Simulation summary

optB86b-vdW predicts that a parallel bilayer of CdI2-type ZnBr2 on GaSe in AbbA AbC stacking (registry given bottom first, anions in caps, strained to a shared lattice constant a) (remark: not checked against measurements; sensitive to the choice of valence shells) has a total energy with respect to AbbA BcA stacking of 61.55 meV per unit cell and an interlayer spacing d (between the facing atomic planes) of 3.825 angstrom.
HSE06-D3(BJ) on r2SCAN+rVV10 geometries predicts that a bilayer of HfSSe (Se-Hf-S from the bottom) on GaSe midway between AbbA BcA and AbbA CaB stacking (registry given bottom first, anions in caps, strained to a shared lattice constant a) (remark: not checked against measurements; sensitive to the layer spacing, which this method didn't relax) has a total energy with respect to AbbA BcA stacking of 27.51 meV per unit cell.